Bi3Al2Te3I3Br6 [Cm] by r2SCAN+D4 => density 4.89 g/cc, formation energy ΔEcp relative to the most competing phases 37 meV per atom
NdMg2Pt3Ga3 [Amm2] by r2SCAN => density 9.97 g/cc, formation energy ΔEcp relative to the most competing phases 69 meV per atom, N(EF) 0.35 per eV per atom
CsSc2F7 [Cmcm] by r2SCAN+rVV10 => density 3.27 g/cc, formation energy ΔEcp relative to the most competing phases 42 meV per atom, atomization energy per atom 5.60 eV atom⁻¹
Cs3CoO3Br [P-1] by r2SCAN+U => density 4.55 g/cc, formation energy ΔEcp relative to the most competing phases 14 meV per atom
Ca2Pd6Zn11 [R-3m] by r2SCAN => density 7.88 g/cc, atomization energy per atom 2.83 eV atom⁻¹, N(EF) 0.33 per eV per atom
Rh2S3 (rhodium(III) sulfide) [Pbcn] by r2SCAN+rVV10 => density 6.43 g/cc, atomization energy per atom 4.82 eV atom⁻¹; vs experiment: density 6.4 g/cm³ (orthorhombic), cohesive energy 4.61 eV per atom
Ba3Co2FeO8 [P1] by r2SCAN+U => density 5.91 g/cc
Np2Zn17 [R-3m] by r2SCAN => density 8.80 g/cc, formation energy ΔEcp relative to the most competing phases -43 meV per atom, atomization energy per atom 2.00 eV atom⁻¹, N(EF) 0.26 per eV per atom